First-principles data

HSE run on monoclinic HfO2 (space group P21/c), interstitial Hf, charge +3, spin 1/2, about C1 symmetry, nucleus: O with 4 Hf at 2.02 to 2.23 Å, 2.02 Å from the atom with the most spin finished: isotropic ¹⁷O hyperfine coupling a = -1.21 MHz, axial ¹⁷O hyperfine coupling b (A∥ = a + 2b) = -3.90 MHz, quadrupole coupling eQVzz/h of ¹⁷O = -2.26 MHz, field-gradient asymmetry η = 0.50, net spin on the atom (in its Voronoi cell) = 0.030 electrons, net p spin on the atom (in its PAW sphere) = 0.012 electrons
HSE run on zircon (ZrSiO4), vacant Zr site, charge +1, spin 1/2, about C1 symmetry, nucleus: O with 1 Si at 1.60 Å and 2 Zr at 2.15 to 2.30 Å, 2.76 Å from the atom with the most spin (remark: the state is in doubt) finished: isotropic ¹⁷O hyperfine coupling a = -1.23 MHz, axial ¹⁷O hyperfine coupling b (A∥ = a + 2b) = -4.29 MHz, quadrupole coupling eQVzz/h of ¹⁷O = -2.80 MHz, field-gradient asymmetry η = 0.84, net spin on the atom (in its Voronoi cell) = 0.022 electrons, net p spin on the atom (in its PAW sphere) = 0.020 electrons
r2SCAN on HSE06 geometries run on theta-aluminium oxide (space group C2/m), vacant Al site, charge +1, spin 1, on the Al site with 4 O at a mean 1.77 Å, about C1 symmetry, nucleus: O with 1 O at 1.32 Å and 1 Al at 1.90 Å, 5.46 Å from the atom with the most spin (remark: the state is in doubt; in a test radical the isotropic part was over 25% off the all-electron value) finished: isotropic ¹⁷O hyperfine coupling a = -25.7 MHz, axial ¹⁷O hyperfine coupling b (A∥ = a + 2b) = -31.3 MHz
HSE run on alpha-quartz silicon dioxide (space group P3221), Ir interstitial, charge +1, spin 1, about C2 symmetry, nucleus: O with 2 Si at 1.63 Å, 2.67 Å from the atom with the most spin, mean of 2 alike finished: isotropic ¹⁷O hyperfine coupling a = -19.2 MHz, axial ¹⁷O hyperfine coupling b (A∥ = a + 2b) = -4.45 MHz, quadrupole coupling eQVzz/h of ¹⁷O = -5.37 MHz, field-gradient asymmetry η = 0.22, net spin on the atom (in its Voronoi cell) = 0.065 electrons, net s spin on the atom (in its PAW sphere) = 0.004 electrons
r2SCAN on HSE06 geometries run on HfZrO4 (space group Pc), vacancy of O next to a vacancy of O, polar orthorhombic phase, Hf and Zr in alternate (001) planes, charge +1, spin 1/2, on the O site with 1 Hf and 2 Zr at a mean 2.11 Å and the O site with 2 Hf and 2 Zr at a mean 2.19 Å, about C1 symmetry, nucleus: O with 2 Zr at 2.11 to 2.24 Å and 2 Hf at 2.20 to 2.24 Å, 4.54 Å from the atom with the most spin (remark: in a test radical the isotropic part was over 25% off the all-electron value) finished: isotropic ¹⁷O hyperfine coupling a = -10.6 MHz, axial ¹⁷O hyperfine coupling b (A∥ = a + 2b) = -4.00 MHz
DD-PBE0 on HSE06 geometries run on bixbyite In2O3 (space group Ia-3), S on O's site, charge +3, spin 1/2, about C1 symmetry, nucleus: O with 1 S at 1.59 Å and 2 In at 2.42 to 2.44 Å, 1.59 Å from the atom with the most spin (remark: this charge is never the stable one) finished: isotropic ¹⁷O hyperfine coupling a = -20.7 MHz, axial ¹⁷O hyperfine coupling b (A∥ = a + 2b) = -41.6 MHz, quadrupole coupling eQVzz/h of ¹⁷O = -9.06 MHz, net spin on the atom (in its Voronoi cell) = 0.232 electrons
r2SCAN on HSE06 geometries run on InGaZnO4 (IGZO) (space group P2/m), vanadium incorporated on the Ga sublattice, Ga and Zn ordered in rows, charge +1, spin 1/2, about Cs symmetry, nucleus: O with 1 V at 1.92 Å and 3 In at 2.21 to 2.29 Å, 1.92 Å from the atom with the most spin (remark: in a test radical the isotropic part was over 25% off the all-electron value) finished: isotropic ¹⁷O hyperfine coupling a = -0.91 MHz, axial ¹⁷O hyperfine coupling b (A∥ = a + 2b) = -4.14 MHz
HSE run on monoclinic ZrO2 (space group P21/c), Cu on Zr's site, charge +2, spin 3/2, about C1 symmetry, nucleus: O with 3 Zr at 2.08 to 2.18 Å and 1 O at 2.28 Å, 4.97 Å from the atom with the most spin (remark: a lower, rearranged state exists; the ground state is unsure) finished: isotropic ¹⁷O hyperfine coupling a = -16.2 MHz, axial ¹⁷O hyperfine coupling b (A∥ = a + 2b) = -13.9 MHz, quadrupole coupling eQVzz/h of ¹⁷O = -3.51 MHz, field-gradient asymmetry η = 0.27, net spin on the atom (in its Voronoi cell) = 0.250 electrons, net s spin on the atom (in its PAW sphere) = 0.008 electrons
r2SCAN on HSE06 geometries run on beta-Si3N4 (space group P63/m), Si on N's site next to interstitial O, charge 0, spin 1/2, on the N site with 3 Si at a mean 1.74 Å, about C1 symmetry, nucleus: O with 2 Si at 1.63 to 1.65 Å, part of the defect, 2.8 Å from the atom with the most spin (remark: this charge is never the stable one; in a test radical the isotropic part was over 25% off the all-electron value) finished: isotropic ¹⁷O hyperfine coupling a = -20.5 MHz, axial ¹⁷O hyperfine coupling b (A∥ = a + 2b) = -6.90 MHz
PBEsol on HSE06 geometries run on wurtzite zinc(II) oxide (space group P63mc), As incorporated on the O sublattice, charge +1, spin 1, about C1 symmetry, nucleus: O with 4 Zn at 1.94 to 1.99 Å, 3.3 Å from the atom with the most spin finished: isotropic ¹⁷O hyperfine coupling a = -10.6 MHz, axial ¹⁷O hyperfine coupling b (A∥ = a + 2b) = -5.44 MHz, quadrupole coupling eQVzz/h of ¹⁷O = -0.72 MHz, net spin on the atom (in its Voronoi cell) = 0.070 electrons
HSE run on tetragonal SrTiO3 (space group I4/mcm), Mg on Ti's site, charge -1, spin 1/2, about C1 symmetry, nucleus: O with 1 Ti at 1.95 Å, 1 Mg at 2.10 Å and 2 Sr at 2.57 to 2.61 Å, with the most spin (remark: this charge is never the stable one; some of the distortion may be the host's own) finished: isotropic ¹⁷O hyperfine coupling a = -40.6 MHz, axial ¹⁷O hyperfine coupling b (A∥ = a + 2b) = -81.3 MHz, quadrupole coupling eQVzz/h of ¹⁷O = -9.50 MHz, field-gradient asymmetry η = 0.15, net spin on the atom (in its Voronoi cell) = 0.524 electrons, net s spin on the atom (in its PAW sphere) = 0.009 electrons
HSE run on hafnon (hafnium orthosilicate), vacant Si site, charge -1, spin 1/2, about C1 symmetry, nucleus: O with 1 O at 1.31 Å and 2 Hf at 2.17 to 2.30 Å, 1.31 Å from the atom with the most spin finished: isotropic ¹⁷O hyperfine coupling a = -26.6 MHz, axial ¹⁷O hyperfine coupling b (A∥ = a + 2b) = -48.0 MHz, quadrupole coupling eQVzz/h of ¹⁷O = -14.0 MHz, field-gradient asymmetry η = 0.36, net spin on the atom (in its Voronoi cell) = 0.262 electrons, net s spin on the atom (in its PAW sphere) = 0.005 electrons
HSE run on beta-gallia, P incorporated on the O sublattice, charge 0, spin 1/2, on the O site with 3 Ga at a mean 1.91 Å, about Cs symmetry, nucleus: O with 4 Ga at 1.85 to 2.18 Å, 2.89 Å from the atom with the most spin (remark: this charge is never the stable one) finished: isotropic ¹⁷O hyperfine coupling a = -15.4 MHz, axial ¹⁷O hyperfine coupling b (A∥ = a + 2b) = -3.74 MHz, quadrupole coupling eQVzz/h of ¹⁷O = -2.38 MHz, field-gradient asymmetry η = 0.14, net spin on the atom (in its Voronoi cell) = 0.021 electrons, net s spin on the atom (in its PAW sphere) = 0.002 electrons
r2SCAN on HSE06 geometries run on cubic yttrium(III) oxide, vacant O site, charge -1, spin 1/2, about C1 symmetry, nucleus: O with 4 Y at 2.21 to 2.33 Å, 2.33 Å from the atom with the most spin (remark: in a test radical the isotropic part was over 25% off the all-electron value) finished: isotropic ¹⁷O hyperfine coupling a = -10.6 MHz, axial ¹⁷O hyperfine coupling b (A∥ = a + 2b) = -2.82 MHz
r2SCAN on HSE06 geometries run on anatase (titania), Ge incorporated on the Ti sublattice, charge +1, spin 1/2, about Cs symmetry, nucleus: O with 1 Ge at 1.97 Å and 2 Ti at 2.09 to 2.30 Å, with the most spin (remark: in a test radical the isotropic part was over 25% off the all-electron value) finished: isotropic ¹⁷O hyperfine coupling a = -97.5 MHz, axial ¹⁷O hyperfine coupling b (A∥ = a + 2b) = -119 MHz